Calculated properties

threefold-coordinated Ge atom bonded to two Ge and one O, close to the Al₂O₃/Ge(001) interface, 0.9 Å into the Ge from interface 1, the upper (001) face of Ge against Al2O3, total charge 0, reaction: Ge• + HF → Ge-F + H | r2SCAN meta-GGA (remark: one path at one site in one model; the released atom ends up bonded, not free; not checked against measurements) | ΔETS vs. DB⁰ + HF(g) 0.35 eV
bixbyite indium oxide (Ia-3, no. 206), nitrogen at an interstitial site, spin magnetic moments of 0 and 1 μB in charge states +3 and +2, respectively | r2SCAN meta-GGA (remark: a lower electronic state was found; one vibration describes it poorly; the carrier changes its orbital on the way; the host also self-traps holes; such barriers missed their lab check, and real ones can be far lower) | ΔEb for hole capture, q = +2 (classical, from potential energy curves along the configuration coordinate) 0.33 eV